intermetallic Li10ZnAgCu2 [C2] by DFT-PBEsol → density of states within about 0.4 eV of the Fermi energy 0.358 states/eV per atom, alloy formation enthalpy from the Imm2 parent compounds Li5AgCu and Li5ZnCu -5.428 meV per atom
intermetallic Ga3Bi [P4mm], In substitutional on Bi, 1 out of 8 by r²SCAN+SOC → density of states within about 0.4 eV of the Fermi energy 0.398 states/eV per atom
Sc4SnGeSe2 [P2/m] by r²SCAN-L → density of states within about 0.4 eV of the Fermi energy 0.321 states/eV per atom
intermetallic Ti3TaAl4 [C2/m], neutral interstitial H, 32 atoms per supercell by optB88-vdW → density of states within about 0.4 eV of the Fermi energy 0.702 states/eV per atom
tantalum vanadium carbide Ta4V3C7 [R-3m] by DFT (r2SCAN) → density of states within about 0.4 eV of the Fermi energy 0.435 states/eV per atom
intermetallic Pd2Ni2AgIn5 [P3m1] by HISS → density of states within about 0.4 eV of the Fermi energy 0.302 states/eV per atom
hafnium zirconium niobium nitride Hf2ZrNbN4 [Pmm2], neutral vacant N site (site 4 of 4), 32 atoms per supercell by hybrid DFT (HSE06) → density of states within about 0.4 eV of the Fermi energy 0.295 states/eV per atom
Ta2Si [Pnma], neutral Si vacancy, 24-atom cell by DFT (r2SCAN) → density of states within about 0.4 eV of the Fermi energy 0.409 states/eV per atom
intermetallic Pd3Ni3Sn2 [Pmmm], neutral Ni on the Pd site (next to 4 Ni, 4 Pd and 4 Sn), 32 atoms per supercell by r²SCAN+rVV10 → density of states within about 0.4 eV of the Fermi energy 0.700 states/eV per atom
PtCu3 [Pm-3m], Ru substituting for Pt, 1 in 8 by DFT (r2SCAN) → density of states within about 0.4 eV of the Fermi energy 0.524 states/eV per atom, spin polarization near EF -11.56 %, M_tot per cell 1.891 μB, largest local spin magnetic moment μ_spin 1.327 μB
Fe12B5Si [Immm], neutral B-on-Fe antisite (3-fold site), 36-atom cell by DFT-PBEsol (remark: doubtful: the run may have ended in a false, metastable or unconverged electronic or spin state) → density of states within about 0.4 eV of the Fermi energy 1.027 states/eV per atom, spin polarization near EF -3.55 %, M_tot per cell 8.379 μB, largest local spin magnetic moment μ_spin 1.258 μB
CrRh3 [Pm-3m], Ti substituting for Cr, 1 in 8 by DFT-PBEsol → density of states within about 0.4 eV of the Fermi energy 0.978 states/eV per atom, spin polarization near EF 30.60 %, M_tot per cell 7.785 μB, largest local spin magnetic moment μ_spin 1.782 μB
intermetallic MgSc6Cu5 [Cmmm], neutral vacant Sc site (next to 6 Cu, 2 Mg and 6 Sc), 36 atoms per supercell by DFT-PBEsol → density of states within about 0.4 eV of the Fermi energy 0.869 states/eV per atom
intermetallic Ti4NiCu [P4/mmm] by optPBE-vdW → density of states within about 0.4 eV of the Fermi energy 0.809 states/eV per atom
TaTi4WRu6 [Imm2] by DFT (r2SCAN) → density of states within about 0.4 eV of the Fermi energy 0.777 states/eV per atom, alloy formation enthalpy from the Immm parent compounds Ta5WRu6 and Ti5WRu6 26.58 meV per atom
intermetallic TaRu2Rh [P4/mmm], neutral Ta on the Rh site, 32 atoms per supercell by hybrid DFT (HSE06) → density of states within about 0.4 eV of the Fermi energy 0.694 states/eV per atom